Simulation summary

Task: estimate the DFT-r2SCAN result for La₂Pd₃Al (#194).
Answer: colour parameter L* 81, color coordinate a* -1, b* value 9 and CIELAB chroma 9

Task: estimate the DFT-r2SCAN result for YTiAu₆ (#25).
Answer: second-order elastic constant C11 208 GPa, second-order elastic constant C12 104 GPa, second-order elastic constant C13 95.8 GPa, second-order elastic constant C22 148 GPa, second-order elastic constant C23 117 GPa and second-order elastic constant C33 210 GPa